DFT results

At the hybrid DFT (HSE06) level, the (110) surface plane of RbNa₂Bi (Fm3̄m) (slab thickness = 16.9 Å) shows a calculated electronic band gap of 0.32 eV.

According to DFT-PBEsol, a neutral Se vacancy (next to 3 Cu and 1 Pd) in PdCu₂Se₄ (Imma) (28-atom simulation cell, with respect to the elemental phases) has a defect formation enthalpy ΔH_f of 0.96 eV.